Crystal, Space group, System, Theory, Remark, Surface formation energy [J/m2]
hexagonal Pd2Ge, P-62m, "(10-10) surface, 17.4 Å film", GGA-PBE, doubtful: it includes the strain energy of another functional's geometry, 1.3
D023 titanium trialuminide(100) surface, No. 139, 3.9 Å film, r²SCAN, -, 1.9
GaAlN2(11-20) surface, No. 160, 4.7 Å film, GGA-PBEsol, -, 2.3
Al2InGa2P3As2(010) surface, No. 8, 6.0 Å film, SevenNet-0 (machine-learned potential), -, 0.6